Computed values

LDA gives intermetallic La₂Pd₄Pt₂Ga in No. 12 (remark: doubtful: it includes the strain energy of another functional's geometry) a mixing enthalpy with respect to C2/m La₂Pt₆Ga and C2/m La₂Pd₆Ga of -10.38 meV atom⁻¹.